Calculated properties

H–Ge(100)(2×1) with one Ge–H bond per dimer atom, band of the Hf-N stretch of N bonded to two C and Hf (mixed with the rock of CH3 bonded to C; the higher in wavenumber of 2 such; one mode per cell) at the reacting site after the step Ge-H* + Hf(NEtMe)4 → Ge-Hf(NEtMe)3* + HNEtMe, lateral cell size 1.3 nm² by r2SCAN+rVV10 (remark: not checked against measurements; the product may have lower forms) -> IR intensity per cell from the dynamic dipole normal to the surface 8.9 km/mol